{"formula": "Pt2Se3Te", "sg": "P3m1", "case": "two-dimensional crystal, 1 layer", "xc": "PET-OMat-S (machine-learned potential)", "remark": "doubtful: it includes the strain energy of another functional's geometry", "E_form [eV per atom]": -0.37}
{"formula": "MoW2S4Se2", "sg": "Cm", "xc": "r²SCAN+rVV10", "remark": "doubtful: it includes the strain energy of another functional's geometry", "E_form [eV per atom]": -0.88}